DFT results

When the band of the bend of CH bonded to two C and Ru (mixed with the C-C stretch of CH bonded to two C and Ru; the 3rd highest in wavenumber of 5 such; 3 modes per cell) at the reacting site after the step Si-H* + Ru(EtCp)(dmpd) → Si-Ru(EtCp)* + Hdmpd (dmpd = 2,4-dimethylpentadienyl) on hydrogen-terminated silicon (100)-(2×1) with one hydrogen atom at each end of every dimer (cell area 1.2 nm²) is calculated with PBEsol (remark: the product may have lower forms), the harmonic vibrational frequency (intensity-weighted average) is 1009 cm-1.

When the band of the antisymmetric C-H stretch of CH3 bonded to N (the lower in wavenumber of 2 such; one mode per cell) at the reacting site after the step Hf(NEtMe)4 → Hf(NEtMe)3* + NEtMe* on clean p(2×2)-reconstructed Ge(100) surface with asymmetric dimers (cell area 1.3 nm²) is calculated with PBEsol (remark: another conformer than in r2SCAN+rVV10; the product may have lower forms), the ν̃_harm is 2909 cm-1.

When the Si-Cu pair (Si_{Hf}–Cuᵢ) in m-HfO₂ (charge 0, C1 symmetry, local vibrational mode: the highest of 2) is calculated with HSE06 at r2SCAN's lattice (remark: its lab check passed, but had no case like this), the ν_harm is 949 cm-1.

We ran PBEsol at r2SCAN's lattice on the Al-C pair (Al_{Si}–Cᵢ) in 4H-SiC (P6₃mc, no. 186) (4H polytype, charge +3, Cs symmetry, local vibrational mode: the 3rd highest of 7 found about its light atoms) (remark: further local modes may be missing; may lie within the host's longitudinal optical band) and found that its ν_harm is 966 cm-1.